Simulation summary

(110)-oriented AgPd<sub>5</sub>Se<sub>8</sub> surface (F-43m) by DFT (r2SCAN) => surface energy 0.55 J/m^2
Bi<sub>12</sub>Ta<sub>3</sub>MoO<sub>28</sub> (P1) by DFT (r2SCAN) => volume 15.0 Å3/atom
PbF2 (Fm-3m) by r2SCAN+rVV10 => D<sub>calc</sub> 7.94 g/cc, formation energy with respect to competing phases 13 meV atom⁻¹, atomization energy per atom 4.18 eV/atom; vs expt.: density 7.79 g/cm³ (fluorite, single crystal, 300 K, X-ray density); PbF2 (phase not stated): cohesive energy 244.2 kcal/mol (experimental atomization energy per formula unit)
MgSi<sub>16</sub>O<sub>32</sub> (P2/m) by DFT (r2SCAN) => ΔH<sub>f</sub> -2.91 eV/atom
wurtzite carborundum, Fe interstitial (Fe<sub>i</sub>) by r2SCAN, against HSE06's band edges => position of the defect's donor level below E<sub>CBM</sub> 1.27 eV, acceptor ionisation energy (E<sub>A</sub> − E<sub>V</sub>) 3.09 eV, energy separation between the deepest defect level and the nearest band edge 1.28 eV
BiInO<sub>4</sub> (P2/c) by HSE06 with spin-orbit coupling => computed energy band gap 1.15 eV
(012)-oriented Sc<sub>5</sub>Ni<sub>4</sub>Ge<sub>6</sub> surface (Immm), no spin by r2SCAN+rVV10 => WF 3.96 eV
calcium monoaluminate-II by DFT (r2SCAN) => shear modulus 49 GPa, E 124 GPa